DFT results

wurtzite AlN with Zn on 16.7% of the cation sites and Ta on 8.33% of the cation sites, stress-free, one quasi-random Al36Zn8Ta4N48 cell by r2SCAN+rVV10 (remark: this method missed its lab check) → electromechanical coupling coefficient k_t² 7.3 %
GaN(0001) surface with three F atoms per four surface Ga atoms, surface N atom (bonded to 4 Ga; 2.3 Å below the surface's top heavy atom; one of 7 alike) by PBEsol ΔSCF on r2SCAN+rVV10 geometries (remark: its lab check passed, but had no case like this; the slab has an unscreened polarization field) → binding energy E_b of the nitrogen 1s level with respect to the vacuum level on a scale anchored to one measured peak 404.38 eV
amorphous InGaZnO4 of low density (5.53 g/cm³), Ga atom (neighbours O at 1.83, 1.92 and 1.92 Å; H at 1.53 Å; nearest metal Ga at 2.73 Å; 1.53 Å from the defect) at interstitial H (charge -1; as H on metal; nearest metals Ga at 1.5 Å, Ga at 2.5 Å, Zn at 2.8 Å, Ga at 3.3 Å and Ga at 3.4 Å) by r2SCAN ΔSCF (remark: not checked against measurements; a learned potential made the glass; usually not the lowest form at this charge; includes a lasting rearrangement of the glass; without the cell's charged background, about 0.2 eV higher per unit of positive charge) → XPS chemical shift ΔE_b of the Ga 2p level relative to its mean in the defect-free film -0.18 eV
F-terminated α-cristobalite SiO2(101) (4.9 F nm⁻²), etch step (*O)SiF3 + HF(g) → *OH + SiF4(g) (HF breaking the last Si-O back bond; once the site has reacted with 2 HF), 1.63 nm² slab model by RPBE//r2SCAN+rVV10 (remark: not checked against measurements) → reactant adsorption energy (negative if bound) 0.08 eV, energy of reaction for infinitely separated reactants and products -0.46 eV, energy of reaction for the most favourable site examined, with reactants and products at infinite separation -0.56 eV, reaction energy before product desorption (relative to isolated reactants) -0.30 eV, desorption energy E_des of the volatile product -0.17 eV
a-Al2O3 with a surface OH coverage of 7.2 per nm², reaction O-H* + SiMe3Cl → O-SiMe3* + HCl (SiMe3Cl = chlorotrimethylsilane), slab cell with a surface area of 1.11 nm² by optB88-vdW//r2SCAN+rVV10 (remark: not checked against measurements; one patch of a glass that a learned potential made; other bonds change too; the slab has a lower form) → reaction energy from the separated reactants to the adsorbed products -0.82 eV, reaction energy including product desorption, relative to the separated reactants -0.46 eV, E_des of the gaseous product 0.36 eV
a-InGaZnO (In:Ga:Zn = 4:1:1), In atom (with a share of the trapped electrons; neighbours O at 2.23, 2.31, 2.33, 2.33 and 2.41 Å; nearest metal In at 2.94 Å; 1.62 Å from the defect) at an O vacancy (charge 0; the missing O was bonded to 2 In and 1 Ga; nearest metals In at 1.6 Å, In at 1.8 Å, Ga at 2.8 Å, In at 3.2 Å and In at 3.9 Å) by LAK ΔSCF on r2SCAN geometries (remark: not checked against measurements; a learned potential made the glass; includes a lasting rearrangement of the glass) → XPS chemical shift ΔE_b of the In 3d level relative to its mean in the defect-free film 0.02 eV
one nickel atom on free-standing monolayer 1H-WS2 with a vacancy of one tungsten and three of its sulfur neighbours (cut from the upper face) by RPBE on r2SCAN+rVV10 geometries (remark: not checked against measurements; assumes that the spin changes freely; leaving the opening costs more) → activation energy for passing through the sheet from above, starting from the landing site 0.02 eV, through-sheet diffusion barrier from below, starting at the landing site 0.03 eV
S_Mo in Mo(100) (site depth 1.4 Å), S moves off-site on relaxation by rev-vdW-DF2 (remark: metastable, as a structure with a displaced host atom lies over 1 eV lower) → S height above the topmost atoms of the clean surface -0.91 Å, off-site displacement of S 0.80 Å, distance between S and the closest Mo atom 2.37 Å, QTAIM charge of S -0.98 e, max. host atom displacement 0.48 Å
clean Ru(0001), ordered monolayer of the carboxylic acid C3H6O2 (R-COOH → RCOO* + ½ H2, R = ethyl), surface density 4.54 molecules per nm², 2 in each cell by optB88-vdW on rev-vdW-DF2 geometries (remark: this kind of calculation missed its lab check; such changes were mostly too negative; noisy by about 0.05 eV) → Φ_coated − Φ_uncoated -1.61 eV
neutral Sn atom interacting with a neutral Re atom in vacuum, lowest-energy electronic solution found, vs. two non-interacting atoms by scalar-relativistic MP2 (remark: not checked against measurements; lacks spin-orbit coupling, which matters here) → E_int at R = 1.8 Å 8.846 eV, E_int at R = 2 Å 2.375 eV, E_int at R = 2.2 Å -0.301 eV, E_int at R = 2.4 Å -1.237 eV
rutile TiO2:Sc (3 Sc_Ti + 1 Sc_i per 16 f.u.), stress-free P1 structure, lowest-energy arrangement identified by r2SCAN+rVV10 (remark: not checked against measurements; the rutile cell can't hold a distortion that may lower it) → Sc-site ECoN 5.9, maximum atomic displacement of O relative to its ideal position 0.29 Å
CF3* → CF2* + F* on Rh(111) by harmonic transition-state theory on optB88-vdW//rev-vdW-DF2 (remark: the same calculation in rev-vdW-DF2 missed its lab check on barriers) → log10 of the rate constant of the forward reaction in s⁻¹ at 200 °C 9.3, log10 of the rate constant of the forward reaction in s⁻¹ at 300 °C 9.9, log10 of the rate constant of the forward reaction in s⁻¹ at 400 °C 10.4, common logarithm of the rate constant of the back reaction in s⁻¹ per site, at 300 °C and unit coverages 8.8
monoclinic hafnium(IV) oxide, titanium–hydrogen complex (Ti(Hf)–H(i)), ground-state configuration in each charge state by HSE06 hybrid DFT (remark: not checked against measurements) → relaxation volume in charge state 0 -2.1 Å3
amorphous Si3N4 with 4.3 NH2 and 4.3 NH per nm², bis(acetylacetonato)dioxomolybdenum adsorbed on a full inhibitor layer of acetic acid (bound by AcOH + NH2* → C2H3O2* + NH3; 4.3 per nm²), less one molecule per cell,, 1.16 nm² cell by transition-state theory on r2SCAN+rVV10 (remark: not checked against measurements; crowded by its periodic images; one patch of a glass that a learned potential made; the slab has a lower form; with estimated vibrations) → Arrhenius parameter E_a of molecular desorption at 250 °C 0.94 eV, lg(A/s⁻¹) for desorption of the undissociated molecule, T = 250 °C 18.6, log10(k_des/s⁻¹) for molecular desorption at 150 °C 7.3, log10(k_des/s⁻¹) for molecular desorption at 250 °C 9.5, log10(k_des/s⁻¹) for molecular desorption at 350 °C 10.9
V atom adsorbed on divacancy-defective free-standing graphene by r2SCAN+rVV10 (remark: this method missed its lab check) → binding energy at the global-minimum site with respect to the free atom, positive if bound 6.67 eV, ΔE_TS for atom permeation, referenced to the gas-phase atom -5.83 eV, relative energy of the deepest site (zero: V atom in its bulk) -1.76 eV, formation energy of the pass-through transition state, referenced to bulk V -0.91 eV, ΔE at the most stable site, relative to an adatom on the defect-free sheet -5.59 eV, energy of the penetration transition state referenced to the adatom on the pristine sheet -4.75 eV
Si0.5Ge0.5(100)-(2×1) with one H per dimer atom, at an adsorbed HCl amount of 1.6 nm⁻², removal of one surface atom as SiH2(g), A = 1.23 nm² per surface cell by rev-vdW-DF2//r2SCAN+rVV10 (remark: not checked against measurements; a rebuilt layer, which a real surface needn't reach; an upper bound; one random arrangement of the alloy) → E_removal (easiest site found, any ligands from the surface) 3.97 eV
neutral Ar atom interacting with a neutral Hf atom in vacuum, unrestricted formalism, lowest electronic state obtained by scalar-relativistic r2SCAN (remark: spin-contaminated, so the true ground state's may differ) → net number of unpaired spins at a separation of 1.1 Å 0.00, net number of unpaired spins at a separation of 1.2 Å 0.00, net number of unpaired spins at a separation of 1.3 Å 0.00, net number of unpaired spins at a separation of 1.4 Å 0.00, net number of unpaired spins at a separation of 1.5 Å 0.00, net number of unpaired spins at a separation of 2 Å 2
orthorhombic antipolar ZrO2 (space group No. 61, Pbca) containing magnesium on 3.12% of its cation sites and charge-balancing oxygen vacancies on 1.56% of its O sites, polar-phase (001) in-plane lattice, ε_∥ = +1%, this phase in its lowest-energy epitaxial orientation, single quasirandom Zr31MgO63 supercell by r2SCAN+rVV10 (remark: not checked against measurements) → energy above the polar Pca2_1 film -14.2 meV per formula unit
the gas-phase dissociative ionization e⁻ + HfCl3(acac) → HfCl2(acac) + Cl⁺ + 2 e⁻, acac: acetylacetonato by r2SCAN-D4//ωB97X-D3(BJ) (remark: not checked against measurements) → reaction threshold energy from thermochemistry at 0 K 17.24 eV
Ta3AlC2 MAX phase, monocrystalline with (11-20) top facet, current flow in the plane of that facet and normal to [1-100], zero surface specularity by r2SCAN + a Boltzmann size-effect model (remark: not checked against measurements; its bulk resistivity comes from a calculation that missed its lab check) → resistivity of a 5 nm wide square wire at 295 K 218 micro-ohm cm, resistivity of a 10 nm wide square wire at 295 K 128 micro-ohm cm, resistivity of a 20 nm wide square wire at 295 K 81.5 micro-ohm cm
the gas-phase dissociation Mo(C2Me2)(CO)4 → Mo(C2Me2)(CO)3 + CO, C2Me2: 2-butyne by PBE0-D3(BJ)//ωB97X-D3(BJ) (remark: not checked against measurements) → ΔE_diss(0 K) 1.77 eV
conversion of MoO(OH)Cl2* and H* to MoOCl2* and H2O* on the mixed Mo–N termination of β-Mo2N(001) by harmonic transition-state theory on optB88-vdW//rev-vdW-DF2 (remark: the same calculation in rev-vdW-DF2 missed its lab check on barriers) → log10 of the forward reaction rate per site in s⁻¹ at unit coverages and 200 °C -7.3, log10 of the forward reaction rate per site in s⁻¹ at unit coverages and 300 °C -3.5, log10 of the forward reaction rate per site in s⁻¹ at unit coverages and 400 °C -0.9, common logarithm of the rate constant of the back reaction in s⁻¹ per site, at 300 °C and unit coverages 9.0
free-standing fluorite (Fm-3m) CeO2(110) slab with 8 cation layers, H2O adsorbed on both faces, 2 per 42 Å² on each by PBEsol on r2SCAN+rVV10 geometries (remark: not checked against measurements; sensitive to the arrangement of H) → abs(E_vac(top face) − E_vac(bottom face)) 0.00 eV
rutile TiO2 with 1 Al for Ti and 1 interstitial H in 8 formula units, lowest arrangement found, stress-free, space group P1, the ideal rutile cell's axes a ≤ b by DFT (PBEsol) (remark: not checked against measurements; undoped rutile TiO2 comes out much too soft; includes local shifts around the defects) → average a-axis polar displacement of titanium atoms 0.046 Å, mean polar displacement Δ_Ti along b 0.004 Å, avg. Ti polar shift ∥ c 0.053 Å, polarization estimated from nominal ionic charges 11.9 μC/cm2